| compound | space group | theory | result |
|---|---|---|---|
| potassium thallium rhenium fluoride KTl$_{2}$ReF$_{8}$ | P2/m | r²SCAN shifted to the HSE06 gap | refractive index extrapolated to infinite wavelength 1.66; ε$_{∞}$ 2.77; refractive index n (λ = 589 nm) 1.92; optical anisotropy Δn in the long-wavelength limit 0.136; double refraction for 589 nm light 0.692; E$_{onset}$ (direct absorption, α = 1/μm) 2.09 eV |
| silver copper sulfide Ag$_{3}$CuS$_{2}$ | I4$_{1}$/a | r²SCAN shifted to the HSE06 gap | refractive index extrapolated to infinite wavelength 2.84; ε$_{∞}$ 8.08; refractive index n (λ = 589 nm) 3.33; optical anisotropy Δn in the long-wavelength limit 0.057; double refraction for 589 nm light 0.214; E$_{onset}$ (direct absorption, α = 1/μm) 2.12 eV |
| C$_{28}$H$_{30}$N$_{4}$O$_{14}$S$_{2}$ | P$\bar{1}$ | r²SCAN+rVV10 | VB1–VB2 splitting 0.13 eV |
| strontium antimonide Sr$_{2}$Sb | I4/mmm | r²SCAN+rVV10 | L* 63; CIELAB red-green coordinate a* -1; colour coordinate b* -13; CIE 1976 a,b chroma 13 |